Calculated properties

| formula | symmetry | case | functional | remark | result |
|---|---|---|---|---|---|
| half-Heusler ZrIrAs(110) surface | No. 216 | film thickness 17.2 Å | rev-vdW-DF2 | doubtful: it includes the strain energy of another functional's geometry | surface energy σ 1.92 J/m² |
| MgLa2Y | I-4m2 | (100) surface, 7.4 Å film | r2SCAN+rVV10 | doubtful: it includes the strain energy of another functional's geometry | surface energy σ 0.92 J/m² |
| Mg2CdSe3(010) surface | No. 9 | film thickness 6.3 Å | LDA | - | conduction band minimum below the vacuum level 3.89 eV |
| CaCu2As2 | P4/nmm | (100) surface, 4.1 Å film | HSEsol | - | theoretical E_gap 0.00 eV |